{"compound": "Pb4Ni3La4", "space_group": "R3, no. 146", "system": "neutral Ni on the La site (Ni_La) (7-fold site), periodic cell with 33 atoms", "method": "DFT-LDA", "density of states within about 0.4 eV of the Fermi level [states/eV per atom]": 0.746}
{"compound": "Cu2Ag", "space_group": "C2/m, no. 12", "system": "Pt-on-Ag substitution (Pt_Ag) (13-fold site), site fraction 1/12", "method": "r2SCAN meta-GGA", "density of states within about 0.4 eV of the Fermi level [states/eV per atom]": 0.290}
{"compound": "Ag2SrGeS4", "space_group": "Pmn21, no. 31", "system": "(010) surface, 13.0 Å thick layer", "method": "HSE06 hybrid DFT", "calculated smallest direct gap [eV]": 2.790}
{"compound": "Zr8C3N2", "space_group": "C2/m", "system": "(110) surface, 16.7 Å film", "method": "DFT-LDA", "density of states within about 0.2 eV of the Fermi level [states/eV per atom]": 0.640}
{"compound": "Cr5Al", "space_group": "Cmmm", "system": "(010) surface, 12.1 Å film", "method": "BLYP", "remark": "doubtful: it includes the strain energy of another functional's geometry", "surface energy [J/m²]": 2.34}
{"compound": "Zn4Rh8CdMgGe2", "space_group": "I4/mmm, no. 139", "method": "HSE06 hybrid DFT", "volume [Å³ per atom]": 13.9}
{"compound": "SrCu2O3", "space_group": "Cmmm", "system": "Ti substituting for Sr, 1 in 6", "method": "r2SCAN meta-GGA", "mean distance from the doped site to its 8 nearest neighbours [Å]": 2.326, "change in volume per atom [%]": -0.372}
{"compound": "AlGa2Ni3", "space_group": "P-3m1, no. 164", "system": "(10-10) surface, 10.5 Å thick layer", "method": "r2SCAN meta-GGA", "surface energy [J/m²]": 1.71}